Computed values

[DFT (r2SCAN)] Zn9Ni2Ba [I41/amd]: average net Bader charge per Ba atom = 1.16 e, average net Bader charge per Ni atom = -0.46 e, average net Bader charge per Zn atom = -0.03 e